First-principles data

r2SCAN meta-GGA predicts that LaYAu2Ga2 (P-3m1) (remark: metallic, and in good metals electrons carry most of the heat) has a Pugh ratio (K/G) of 1.98, a longitudinal wave speed c_L of 4.00 km/s, a speed of sound (transverse waves) of 2.20 km/s, a Debye-averaged speed of sound of 2.45 km/s, a Debye characteristic temperature of 259 K and an amorphous limit of the lattice thermal conductivity of 0.59 W/m·K.